Computed values

r2SCAN meta-GGA run on CaNiGe₃ (space group I4mm) finished: ΔHf = -0.4 eV atom⁻¹
r2SCAN+rVV10 run on NaSrAlH₂F₄ (space group P3) finished: incompressibility = 33 GPa
r2SCAN meta-GGA run on Rb₂Lu₂Ti₃O₁₀ (space group P2₁/c) finished: atomic volume = 13 A^3/atom
r2SCAN+U run on CeCoO₄ (space group I4₁/a) finished: atomic volume = 12 A^3/atom
r2SCAN+rVV10 run on Pt2B (space group Cmcm) finished: net magnetization = 0.0 Bohr magnetons per atom
r2SCAN meta-GGA run on Zr₁₅WN₁₆ (space group P3̄m1) finished: atomic volume = 12 A^3/atom
r2SCAN+rVV10 run on ScOF (space group C2/m) finished: modulus of elasticity in shear = 30 GPa, Young's modulus E = 80 GPa
revTPSS run on ordered RhIn₀.₅Ga₀.₅ (space group P4/mmm), interstitial hydrogen (Hᵢ) finished: change in total magnetic moment of the cell on adding one H atom = 0.00 Bohr magnetons
r2SCAN+rVV10 run on Mg₃ZnSc₈Se₁₆ (space group R3m) finished: density = 4.29 g cm⁻³, energy relative to competing phases = 6 meV/atom, cohesive energy Ec = 4.78 eV atom⁻¹
r2SCAN+rVV10 run on CuHTe (space group P2₁3) finished: ΔHf = 0.1 eV atom⁻¹
r2SCAN meta-GGA run on PdCu3 (space group P4/nmm) finished: modulus of elasticity in shear = 51 GPa, Young's modulus E = 138 GPa
r2SCAN+rVV10 run on Hf₁₂Hg₃Pb₂B₆Bi₅ (space group P6̄m2) finished: ΔHf = -0.5 eV atom⁻¹